formula; symmetry; theory; remark; mean altermagnetic splitting in HSE06 [eV]
orthorhombic YMoO₃; Pnma; HSE06; -; 0.018
BiFe2SbO6; Cmc21; HSE06; -; 0.060
NiO; P63/mmc; a study of an altermagnet's splitting in HSE06 (with r2SCAN+U's k-mesh correction); from a coarse k-mesh; 0.100
β-FeMoO4; C2/m; a test of r2SCAN+U's magnetic order (no splitting calculated); not an altermagnet; 0.000
rhombohedral iron(III) selenide; R3̄c; a study of an altermagnet's splitting in HSE06 (with r2SCAN's k-mesh correction); from a coarse k-mesh; 0.132
tetragonal cobalt(II) oxide; P4₂/mmc; a test of r2SCAN+U's magnetic order (no splitting calculated); not an altermagnet; 0.000
tetragonal DyV₈O₁₂; I4₁/amd; a study of an altermagnet's splitting in HSE06 (with r2SCAN+U's k-mesh correction); from a coarse k-mesh; 0.129
tetragonal iron(II) oxide; P4₂/mmc; HSE06; -; 0.898
rhombohedral iron orthosilicate; R3m; a test of r2SCAN's magnetic order (no splitting calculated); not an altermagnet; 0.000
tetragonal CaFeN₂; I4̄2d; HSE06; -; 0.056
Fe2O(AsO4); P2/c; a test of r2SCAN+U's magnetic order (no splitting calculated); -; 0.000
SrCu2O3; Cmmm; a test of r2SCAN+U's magnetic order (no splitting calculated); not an altermagnet; 0.000
monoclinic Fe₂VO₅; C2/c; a study of an altermagnet's splitting in HSE06 (with r2SCAN+U's k-mesh correction); from a coarse k-mesh; 0.242
monoclinic copper phosphate; P2₁/c; a test of r2SCAN's magnetic order (no splitting calculated); -; 0.000
FeVO4; I41md; HSE06; -; 0.119
cubic CaCu₃Ge₄O₁₂; Im3̄; a test of r2SCAN+U's magnetic order (no splitting calculated); not an altermagnet; 0.000
orthorhombic copper oxysulfate; Fddd; a study of an altermagnet's splitting in HSE06 (with r2SCAN+U's k-mesh correction); from a coarse k-mesh; 0.077
tetragonal Rb₂PdCr₂Te₄; P4₂/nnm; a test of r2SCAN+rVV10's magnetic order (no splitting calculated); not an altermagnet; 0.000
hexagonal Ba₅Ru₂O₁₀; P6₃/mmc; a test of r2SCAN's magnetic order (no splitting calculated); not an altermagnet; 0.000
rhombohedral Sr₆BiFe(BO₃)₆; R3̄; a test of r2SCAN+U's magnetic order (no splitting calculated); not an altermagnet; 0.000
alpha-manganese(II) sulfate; -; a study of an altermagnet's splitting in HSE06 (with r2SCAN+U's k-mesh correction); from a coarse k-mesh; 0.012
monoclinic LiFeV₂O₇; Cc; HSE06; -; 0.034
tetragonal SrCrN₂; I4̄2d; a test of r2SCAN's magnetic order (no splitting calculated); not an altermagnet; 0.000
CsKCu4F12; I-4m2; HSE06; -; 0.331
CuO; C2/c; HSE06; -; 0.079
CaCuCoF7; Imma; HSE06; -; 0.306
AlOsO4; P-421m; a test of r2SCAN's magnetic order (no splitting calculated); not an altermagnet; 0.000
triclinic GdMo₁₆O₄₄; P1; a test of r2SCAN+U's magnetic order (no splitting calculated); not an altermagnet; 0.000
orthorhombic K₂CuMn₂(SeH)Se₃; Aem2; a study of an altermagnet's splitting in HSE06 (with r2SCAN's k-mesh correction); from a coarse k-mesh; 0.047
α-iron(III) fluoride; -; HSE06; -; 0.014
orthorhombic ZnFeO₂; Fdd2; HSE06; -; 0.008
rhombohedral FeCrS₃; R3c; a study of an altermagnet's splitting in HSE06 (with r2SCAN's k-mesh correction); from a coarse k-mesh; 0.041